## Hf substituting for one Si atom at a depth of 5.1 Å in Si/Ti-terminated Ti5Si3(0001)
rev-vdW-DF2 results
vertical offset of Hf above the highest atoms of the clean substrate: -5.06 Å
Hf displacement from the ideal lattice site: 0.13 Å
distance from the hafnium atom to its nearest titanium neighbor: 2.67 Å
distance from the hafnium atom to its nearest silicon neighbor: 2.85 Å
partial charge on Hf from Bader analysis: -0.52 e
maximum host-atom displacement: 0.21 Å